Computed values

At the non-spin-polarized r2SCAN+rVV10//rev-vdW-DF2 in VASP level, cleavage of adsorbed SiH3Br into adsorbed SiH3 and Br on HfSi(210) (remark: the same calculation in rev-vdW-DF2 missed its lab check; these minima needn't be the lowest) shows an intrinsic forward barrier from the minimum immediately before the transition state of 0.228 eV and a transition-state energy relative to the local minimum just after it on the reaction path of 0.106 eV.